Calculated properties

[r²SCAN] Co2IrNb2Ru3 in Pmm2: E_f = -0.20 eV atom⁻¹